Simulation summary

Within optB88-vdW//r²SCAN+rVV10, the reaction N-H* + SiPh(OMe)3 → N-SiPh(OMe)2* + MeOH (SiPh(OMe)3 = trimethoxy(phenyl)silane) on amorphous Si3N4 with 4.3 NH2 and 4.3 NH per nm² (1.16 nm² cell) (remark: r2SCAN+rVV10 missed its lab check on barriers; its edge-sharing tetrahedra may be unusually reactive; one patch of a glass that a learned potential made; the slab has a lower form) is found to have a TS energy relative to separated reactants of 0.19 eV. Within r²SCAN+rVV10, the reaction HfCl4 → HfCl3* + Cl* at a full inhibitor layer of acetic acid (bound by AcOH → C2H3O2* + ½ H2; 7.6 per nm²) on clean ruthenium (0001) surface (1.57 nm² surface unit cell) (remark: not checked against measurements; the inhibitors move aside, over an unknown barrier) is found to have a TS energy relative to separated reactants of 1.37 eV, an Ea from the adsorbed state of 1.74 eV, a change in transition-state energy due to the inhibitor (inhibited − uninhibited, most favorable site on each) of 4.18 eV and a ΔE, separated reactants → adsorbed products of 0.91 eV. The reaction Ru(PhEt)(Et-chd) → Ru(PhEt)* + Et-chd (with further changes of bonds; Ru(PhEt)(Et-chd) = (1-ethyl-1,4-cyclohexadiene)(ethylbenzene)ruthenium) on OH-terminated amorphous SiO2 (4.1 OH nm⁻²) (1.45 nm² surface unit cell) was studied in HSE06-D3(BJ)//r²SCAN+rVV10 (remark: r2SCAN+rVV10 missed its lab check on barriers; a higher saddle may lie on the way; a lower path may exist; one patch of a glass that a learned potential made; other bonds change too; the products lie above the transition state; the slab has a lower form), where its TS energy relative to separated reactants equals 0.36 eV. The reaction Mo(MeCp)(CO)2(NO) → Mo(MeCp)(CO)(NO)* + CO* (Mo(MeCp)(CO)2(NO) = dicarbonyl(methylcyclopentadienyl)(nitrosyl)molybdenum) at a full inhibitor layer of acetylacetone (enol) (bound by Hacac → C5H7O2* + ½ H2; 2.7 per nm²) on clean tungsten (110) surface (1.48 nm² surface unit cell) was studied in r²SCAN+rVV10 (remark: not checked against measurements; the top may be a constrained point on the way into the layer), where its TS energy relative to separated reactants equals 1.81 eV and its change in transition-state energy due to the inhibitor (inhibited − uninhibited, most favorable site on each) equals 8.43 eV. The reaction O-H* + SiH3Me → O-SiH2Me* + H2 (SiH3Me = methylsilane) on OH-terminated amorphous Al2O3 (7.2 OH nm⁻²) (1.11 nm² surface unit cell) was studied in HSE06-D3(BJ)//r²SCAN+rVV10 (remark: r2SCAN+rVV10 missed its lab check on barriers; a higher saddle may lie on the way; one patch of a glass that a learned potential made; other bonds change too; the slab has a lower form), where its TS energy relative to separated reactants equals 0.15 eV. Within optB88-vdW//r²SCAN+rVV10, the reaction [C5H4N]* + Ru(dmbd)(CO)3 → [C5H4N]Ru(dmbd)(CO)2* + CO (Ru(dmbd)(CO)3 = tricarbonyl(2,3-dimethylbutadiene)ruthenium) at a full inhibitor layer of pyridine (bound by pyridine → C5H4N* + ½ H2; 4.5 per nm²), less one molecule per cell, on clean TiN(100) surface (1.78 nm² surface unit cell) (remark: not checked against measurements; from a constrained structure, not a true saddle) is found to have a TS energy relative to separated reactants of 3.49 eV.